Calculated properties

scalar-relativistic r2SCAN predicts that a pair of neutral Ta and Pb atoms in vacuum (lowest electronic state found, the interaction energy over the bare nuclei's repulsion) (remark: not checked against measurements) has a screening function at r = 0.45 Å of 0.0411, a screening function at r = 0.5 Å of 0.0319, a screening function at r = 0.6 Å of 0.0197, a screening function at r = 0.7 Å of 0.0127, a screening function at r = 0.8 Å of 0.00846 and a screening function at r = 0.9 Å of 0.00574.